Computed values

* GaAl4As5 (space group #82): RPBE direction-averaged hole mass m_h (harmonic mean) 0.207 m_e
* MnNi2Si (space group #131): PET-OMat-S (machine-learned potential) (remark: not the ground state) enthalpy of formation -0.29 eV per atom
* GeSiO4 (space group P21), +1.5% uniaxial strain along [100]: PBEsol volume 15.0 A^3/atom
* HfPtS4 (space group #10), -1.5% uniaxial strain along [001]: HSE06@PBE theoretical band-gap energy 1.23 eV
* RhAl (space group #156): PBE volume 14.5 A^3/atom
* SnSi11 (space group #156): PBEsol lowest zone-centre optic mode frequency (negative when imaginary) 49.98 1/cm
* WTiMoS6, two-dimensional structure: PW91 electron affinity χ 5.88 eV
* Pb2ZrTiO6 (space group #99), +2.4% biaxial strain in the (001) plane: HSE06 theoretical band-gap energy 3.00 eV
* dyscrasite (Ag3Sb) (space group #25), +1% biaxial strain in the (001) plane, other dimensions held: PBEsol (remark: doubtful) E_strain 2.453 meV per atom
* Ta4WTi2C7 (space group Cm), -0.8% biaxial strain in the (001) plane: r2SCAN (remark: doubtful: the average over energy may be far from the value at the Fermi level itself, and can even change the other way) density of electronic states g(E) within roughly 0.4 eV on either side of the Fermi level 0.297 states/eV per atom
* CrOCl, two-dimensional structure, +0.8% biaxial strain in its plane: RPBE+U electron affinity χ 5.26 eV
* ZrSiC2 (space group #186): r2SCAN+rVV10 enthalpy of formation -0.10 eV per atom